Computed values

PET-OMat-S (machine-learned potential) gives Al3GaP3As (space group #38) a volume of 21.5 Å^3/atom.